HfZrO4 (Pc, no. 7), complex of lanthanum incorporated on the hafnium sublattice and a vacancy on the oxygen sublattice (LaHf–VO), polar orthorhombic phase, Hf and Zr in alternate (001) planes, charge -2, spin 1/2, on the O site with 2 Hf and 1 Zr at a mean 2.11 Å, about C1 symmetry, nucleus: La with 7 O at 2.33 to 2.89 Å, part of the defect, 3.53 Å from the atom with the most spin by HSE (remark: hardly checked against measurements for such a metal; the isotropic part lacks core polarization) => ¹³⁹La isotropic hyperfine coupling constant -26.6 MHz, b(¹³⁹La) (A∥ = a_iso + 2b) 7.04 MHz